Simulation summary

Calculations on intermetallic Sc<sub>2</sub>NiIn [P4/mmm] with DFT-PBEsol yield an electronic DOS in a window of about ±0.4 eV centered on the Fermi energy of 0.690 states/eV per atom.
With DFT (r2SCAN), we obtain for the barium ruthenium oxide Ba<sub>2</sub>Ru<sub>7</sub>O<sub>18</sub> [P-1] (remark: doubtful) an electronic DOS in a window of about ±0.4 eV centered on the Fermi energy of 0.339 states/eV per atom, a near-E<sub>F</sub> spin polarization of -14.98 % and a highest spin magnetic moment among all atomic sites of 1.286 μB.
Calculations on V<sub>Ge</sub><sup>×</sup> in Ba<sub>2</sub>CuGeSi<sub>2</sub> [Fmmm] (24-atom supercell) with hybrid DFT (HSE06) yield an electronic DOS in a window of about ±0.4 eV centered on the Fermi energy of 0.305 states/eV per atom.
Calculations on the copper oxide CuO [P4<sub>2</sub>/mmc] with MS-B86bl yield an electronic DOS in a window of about ±0.4 eV centered on the Fermi energy of 0.559 states/eV per atom.
With DFT (r2SCAN), we obtain for Zn<sub>Mg</sub> in Mg<sub>2</sub>Sc<sub>6</sub>CO [Fm-3m] (sublattice concentration 1/6) an electronic DOS in a window of about ±0.4 eV centered on the Fermi energy of 0.760 states/eV per atom.
With DFT (r2SCAN), we obtain for O<sub>i</sub><sup>×</sup> in intermetallic AuAg<sub>7</sub> [Fm-3m] (32-atom supercell) (remark: doubtful) an electronic DOS in a window of about ±0.4 eV centered on the Fermi energy of 0.270 states/eV per atom.
Calculations on CuPd15Ag20 [Cm] with HISS yield an electronic DOS in a window of about ±0.4 eV centered on the Fermi energy of 0.203 states/eV per atom.
Calculations on As<sub>Ta</sub> in 2H-TaS<sub>2</sub> [P6<sub>3</sub>/mmc] (sublattice concentration 1/8) with HISS (remark: doubtful: the cells may differ in a second way, such as a distortion that only some of them made, so their differences needn't come from the stated change) yield an electronic DOS in a window of about ±0.4 eV centered on the Fermi energy of 0.286 states/eV per atom.